Simulation summary

* Ti₃Re₈Al (space group #156): HSE06 density of states N(E) averaged over approximately E_F ± 0.4 eV 0.562 states/eV per atom